* B substituting for Si at the Σ11 (113)[1-10] symmetric tilt grain boundary in fluorite CoSi2, substituting for Si 2.4 Å from the boundary plane, one solute atom per 0.94 nm²: r2SCAN (remark: not checked against measurements) solute binding energy relative to a substitutional site in bulk CoSi2, negative if bound -0.32 eV